DFT results

| compound | symmetry | case | functional | lowest optical phonon at the zone centre (negative if imaginary) [cm⁻¹] | mean electronic relative permittivity | long-wavelength refractive index (mean over directions) |
|---|---|---|---|---|---|---|
| BaSr2CaO4 | Cmmm | -2.4% biaxial strain in the (001) plane | r²SCAN | 86.47 | 3.694 | 1.922 |